Calculated properties

## reaction H2O* + F* → HF* + OH* on the Mo(321) surface
rev-vdW-DF2 results
remark: this method missed its lab check
activation barrier with respect to the separately adsorbed reactants: 0.62 eV

## conversion of surface-bound cyclo[C(CCH3)CHCH(O)CHCH] to cyclo[C(CCH2)CHCH(O)CHCH] by O adatoms, with OH* as co-product, on Ru(10-11)
optB88-vdW//rev-vdW-DF2 results
remark: the same calculation in rev-vdW-DF2 missed its lab check
activation barrier with respect to the separately adsorbed reactants: 1.40 eV